Simulation summary

* monoclinic MgZnSi₂O₆ [Cm]: PBEsol calculated energy gap 3.4 eV
* orthorhombic Sb₂SSeI₂ [Pmn2₁], applied [100]–[001] shear of +1.8%: PBEsol+D3 calculated energy gap 1.3 eV
* spinel Mg₂VO₄, ferromagnetic (001) sheets with alternating magnetization: PBE+U calculated energy gap 0.0 eV
* triclinic sodium orthostannate (Na₄SnO₄) [P1̄], uniaxial strain ∥ [001]: -1%: PBE0@PBE calculated energy gap 4.4 eV
* monoclinic Mg₇CuO₈ [P2/m]: PBE calculated energy gap 0.0 eV
* monoclinic WO3 [P21/c], -1% uniaxial strain along [010]: PBEsol calculated energy gap 1.4 eV; vs measured: WO3 (P21/c): band gap 2.7 eV (n-type)
* InSc2AlN4 [P-4m2], -1.5% uniaxial strain along [100]: PBE calculated energy gap 1.6 eV
* hexagonal TaMo₂N₃ [P6̄m2]: LDA calculated energy gap 0.0 eV
* zirconium nitride bromide (ZrNBr), nanosheet, biaxial strain ε∥ = -1%: TPSS calculated energy gap 1.7 eV
* tetragonal YBiO₂Te [I4mm]: PBE calculated energy gap 0.7 eV
* LaAlO3 [P3m1]: r2SCAN calculated energy gap 3.0 eV; vs measured: LaAlO3 (perovskite): band gap 5.6 eV (d-state bandgap)
* monoclinic HfW₂VO₈ [P2/m]: PBEsol calculated energy gap 0.0 eV